Computed values

- SiH₄* → SiH₃* + H* over Si-terminated NbSi₂(101̄2) in the presence of 3.9 N(CH₃)₂ per nm², A = 1.53 nm²: rev-vdW-DF2 (remark: this method missed its lab check on clean surfaces' barriers; the layer rearranges into a higher form than its reference, and a lower one may exist) reverse activation barrier from the separately adsorbed products 0.56 eV, energy of the transition state less that on the clean surface, both relative to the gas 0.52 eV